Calculated properties

- cesium rubidium neptunium telluride (CsRb$_3$Np$_2$Te$_6$) (C2/m): r²SCAN+rVV10 mean Bader basin volume (Cs) 38.6 Å³, mean Bader basin volume (Rb) 31.6 Å³, mean Bader basin volume (Np) 23.5 Å³, mean Bader basin volume (Te) 52.6 Å³
- C$_{24}$H$_{27}$N$_3$O$_8$SZn (P1): r²SCAN+rVV10 energy of formation -0.3 eV/atom